{"formula": "Zr2Ta2AgAu", "sg": "P4mm", "xc": "r2SCAN+SOC", "volume [Å³/atom]": 19.1}
{"formula": "PtPdSe4", "sg": "P-1", "xc": "optPBE-vdW", "density of states within about 0.4 eV of the Fermi level [states/eV per atom]": 0.362}
{"formula": "CdIn4P4Se", "sg": "R3m", "case": "on the lattice of CdGa4P4Se", "xc": "r2SCAN meta-GGA", "mean distance to the nearest neighbour [Å]": 2.393, "mean distance from the In site to its 4 nearest neighbours [Å]": 2.403}
{"formula": "Li12SbAs3", "sg": "Pm-3m", "xc": "DFT (PBEsol)", "remark": "doubtful", "mean electronic relative permittivity": 9.043, "mean lattice thermal conductivity at 300 K [W/(m K)]": 2.121, "mean lattice thermal conductivity at 300 K with a single isotope of each element [W/(m K)]": 2.131, "long-wavelength refractive index (mean over directions)": 3.007}
{"formula": "LaYCu2O4", "sg": "P-3m1", "xc": "r2SCAN+D3(BJ)", "calculated band gap [eV]": 2.88}
{"formula": "SnF2Cl2", "sg": "P2/c", "case": "at 4.5 GPa", "xc": "optPBE-vdW", "volume [Å³/atom]": 18.4}
{"formula": "LiAgB2Se4", "sg": "I-4", "xc": "MACE-MPA-0 (machine-learned potential)", "elastic constant C44 [GPa]": 30.59, "Poisson's ratio (Hill average)": 0.348, "longitudinal speed of sound in a polycrystal [km/s]": 4.329, "transverse speed of sound in a polycrystal [km/s]": 2.091, "elastic Debye temperature [K]": 263.0}
{"formula": "lutetium hexaboride", "sg": "Pm-3m", "xc": "rev-vdW-DF2", "density of states within about 0.2 eV of the Fermi level [states/eV per atom]": 0.118}
{"formula": "In3Al2P4Sb", "sg": "Imm2", "case": "uniaxial [100] strain of -1.6%", "xc": "r2SCAN meta-GGA", "calculated smallest direct gap [eV]": 0.907}
{"formula": "MgHgZn2Se4", "sg": "P-4m2", "case": "(001) in-plane biaxial strain of -4.5%", "xc": "PET-OMat-S (machine-learned potential)", "lowest optical phonon at the zone centre (negative if imaginary) [cm⁻¹]": 26.08}
{"formula": "SrMgZn2F8", "sg": "Cmmm", "xc": "HSE06 hybrid DFT", "formation energy [eV/atom]": -3.13}
{"formula": "Cd5SSeTe3", "sg": "R3m", "xc": "PET-MAD-S 1.6 (machine-learned potential)", "elastic constant C44 [GPa]": 12.14, "Poisson's ratio (Hill average)": 0.351, "longitudinal speed of sound in a polycrystal [km/s]": 3.331, "transverse speed of sound in a polycrystal [km/s]": 1.596, "elastic Debye temperature [K]": 168.6}
{"formula": "V8Pd", "sg": "I4/mmm", "case": "at 4.5 GPa", "xc": "MEAM (force field)", "volume [Å³/atom]": 13.7}
{"formula": "LiVOsSn", "sg": "F-43m", "xc": "PBEsol+DMFT", "largest lasting moment of a d shell in the paramagnet [μB]": 0.053, "largest instantaneous moment of a d shell [μB]": 1.851}
{"formula": "eta-Ti3N2", "case": "at 20 GPa", "xc": "r2SCAN meta-GGA", "lattice constant a [Å]": 2.918, "lattice constant c [Å]": 20.99, "density [g/cm³]": 5.522, "mean distance to the nearest neighbour [Å]": 2.051, "shortest distance from N to its first shell of neighbours [Å]": 2.045, "longest distance from N to its first shell of neighbours [Å]": 2.076}
{"formula": "VPd", "sg": "Pmma", "case": "uniaxial [100] strain of +1.5%", "xc": "DFT (PBEsol)", "density of states within about 0.2 eV of the Fermi level [states/eV per atom]": 1.247, "mean Fermi velocity [10⁵ m/s]": 2.725, "energy relative to the unstrained cell [meV/atom]": 2.781, "uniaxial stress, positive in tension [GPa]": 4.168}